Computed values

ordered Sc0.5In0.5N [R-3m], +1% biaxial strain in the (10-10) plane / PET-OMAD-S+D3(BJ) (machine-learned potential) (remark: without LO-TO splitting) / highest optical phonon frequency at Γ 579 cm^-1
Co [Fm-3m], -2.4% biaxial strain in the (001) plane / EAM (force field) / energy relative to the unstrained structure 11.67 meV atom⁻¹ / mean biaxial stress (tension positive) -7.294 GPa
nickeline (NiAs) [P63/mmc] / LDA (remark: doubtful) / avg. Fermi velocity vF 5.535 10⁵ m/s
wurtzite AlAs [P63mc] / LDA / incompressibility 75 GPa [experiment: AlAs (zincblende, F-43m): bulk modulus 77 GPa]